We ran r²SCAN on the (101) face of MnFe2F8 in I-42m, tetragonal (8.7 Å slab) (remark: not the ground state) and found that its average nearest-neighbor distance is 1.893 angstrom, its extent of the slab's atomic coordinates along the surface normal is 9.299 angstrom and its minimum interatomic distance is 1.756 angstrom. We ran r²SCAN on LaRh2P2 in P4/nmm, tetragonal and found that its volume per atom is 17.0 Å³ per atom. When BaLaNO in Pca21, orthorhombic is calculated with r²SCAN, the heat of formation is -2.10 eV per atom. We ran r²SCAN on a substitutional scandium impurity at the hafnium site (Sc(Hf)) (8-fold site) in Hf5Ir3 in P63/mcm, hexagonal (1 out of 20) and found that its lattice parameter a is 7.930 angstrom, its cell length c is 5.511 angstrom, its average distance from the impurity site to the 8 nearest atoms is 2.784 angstrom and its change in cell volume per atom is -0.209 %. We ran r²SCAN+D3(BJ)+SOC on the (010) face of Ga5AlN3Sb3 in Cm, monoclinic (11.1 Å slab) (remark: doubtful: it includes the strain energy of another functional's geometry) and found that its specific surface energy is 0.50 J m⁻². When Bi2In3SbTe9 in Cm is calculated with HISS+SOC, the theoretical direct band gap is 0.750 eV. When Mg substituting for Zn (site 1 of 2) in SrZn3 in Pmmn (8.33% Mg) is calculated with r²SCAN+SOC, the electronic DOS in a window of about ±0.4 eV centered on the Fermi energy is 0.453 states/eV per atom. When a neutral Li vacancy in Li2HgBr4 in P-42m (28-atom cell) is calculated with GGA-PBEsol, the cell spin magnetic moment is 1 Bohr magnetons and the largest atomic spin magnetic moment is 0.151 Bohr magnetons. We ran GGA-PBEsol on the (100) face of orthorhombic perovskite sodium iron trifluoride (5.7 Å slab) and found that its specific surface energy is 0.42 J m⁻². When Sn substituting for Mg in MgYAl4 in P-3m1 (1 in 6) is calculated with HISS+SOC, the electronic DOS in a window of about ±0.4 eV centered on the Fermi energy is 0.372 states/eV per atom. When neutral antisite zinc on the copper sublattice (Zn(Cu)) in kapellasite (H6Cu3ZnO6Cl2) (relative to the pure elements, supercell of 36 atoms) is calculated with vdW-DF2 (remark: doubtful: it includes the strain energy of another functional's geometry), the formation enthalpy is -1.54 eV. When a substitutional fluorine impurity at the oxygen site (F(O)) (next to 1 Rh) in Ba3CaRh2O9 in P-3m1, trigonal (1 out of 18) is calculated with SevenNet-0 (machine-learned potential), the substitution energy E_sub is -2.42 eV. We ran HSE on the (100) surface of TiAuAl in I4mm (8.8 Å film) and found that its theoretical E_g is 0.00 eV. We ran r²SCAN on the (11-20) face of CaScB4 in P6/mmm, hexagonal (9.5 Å slab) and found that its electronic DOS in a window of about ±0.2 eV centered on the Fermi energy is 0.223 states/eV per atom. We ran N12 on a neutral Al vacancy (5-fold site) in La2CuGa4Al3 in P-4m2 (30-atom cell) (remark: doubtful: the average over energy may be far from the value at the Fermi level itself, and can even change the other way) and found that its electronic DOS in a window of about ±0.4 eV centered on the Fermi energy is 0.359 states/eV per atom. We ran GGA-PBEsol on a (10-10) film of Y3PtZn3Si2 (about 12 Å thick (on the ordered crystal's own axes)) and found that its electron work function is 3.05 eV. When a (10-10) surface slab of FeGa2Al6 (≈12-Å-thick layer with the outermost Al substituted by Tl, indices in the ordered crystal's lattice basis) is calculated with GGA-PBEsol, the electron work function is 4.15 eV. When a substitutional cobalt impurity at the aluminum site (Co(Al)) in tetragonal Pt3Al in P4/mbm, tetragonal (1 out of 8) is calculated with MACE-MPA-0 (machine-learned potential), the substitution energy E_sub is 2.95 eV. We ran MVS on the (101) face of AuAl in I4/mcm, tetragonal (10.5 Å slab) and found that its electron work function is 4.01 eV. We ran GGA-PBEsol on the (001) surface of AuSn2 in C2/c (4.3 Å film) and found that its electron work function is 4.20 eV. We ran PET-OMAD-S+D3(BJ) (machine-learned potential) on Cs2SnBrClI2 in C2/m, monoclinic and found that its volume per atom is 40.4 Å³ per atom. We ran HSE on an atomically thin sheet of Cr3CoTe8 in C2/m, monoclinic (1-layer-thick film) (remark: doubtful: it includes the strain energy of another functional's geometry) and found that its heat of formation is -0.26 eV per atom. When NbVO5 in P21/m, monoclinic is calculated with MS1 (remark: doubtful: it includes the strain energy of another functional's geometry), the alloy formation enthalpy from the P21/m parent compounds V2O5 and Nb2O5 is 29.30 meV per atom. When Ti2Ni2Zn3 in R-3m, rhombohedral is calculated with MACE-MPA-0 (machine-learned potential), the lowest ω_opt(Γ) (< 0 if imaginary) is 90.97 cm^-1. We ran MACE-MPA-0 (machine-learned potential) on a neutral Hf vacancy (11-fold site) in Hf6CuAs2 in P31m (27-atom cell, from the pure elements) and found that its formation enthalpy is 2.25 eV. We ran r²SCAN+SOC on Cu3SiTe4 in I-42m, tetragonal and found that its electronic DOS in a window of about ±0.4 eV centered on the Fermi energy is 0.415 states/eV per atom. We ran DFT-LDA on a neutral missing boron atom (v(B)) (site 2 of 3) in InB3N4 in P3m1, trigonal (periodic cell with 32 atoms) and found that its theoretical largest gap near E_F is 0.638 eV and its theoretical energy separation between the highest filled and lowest empty states is 0.000 eV. We ran EAM (force field) on the (10-10) surface of W3Mo3Al2 in R32 (6.0 Å film) and found that its specific surface energy is 1.88 J m⁻². We ran SevenNet-l3i5 (machine-learned potential) on neutral antisite magnesium on the tin sublattice (Mg(Sn)) in Mg2Au4Sn in C2/m, monoclinic (relative to the pure elements, supercell of 42 atoms) and found that its formation enthalpy is -1.14 eV. When In substituting for Si (next to 4 Ir and 1 Si) in La2Ir3RhSi4 in C222 (1 in 12) is calculated with DFT-LDA (remark: doubtful: it includes the strain energy of another functional's geometry), the substitution energy E_sub is 1.93 eV. When the (11-20) face of CdAlAsSe in R3m, rhombohedral (8.2 Å slab) is calculated with LAK, the electron affinity (EA) is 3.61 eV. We ran GAM on a substitutional bismuth impurity at the scandium site (Bi(Sc)) (next to 1 C, 1 N and 4 O) in Sc4CNO2 in I4/mmm, tetragonal (1 out of 16) and found that its electronic DOS in a window of about ±0.4 eV centered on the Fermi energy is 0.264 states/eV per atom.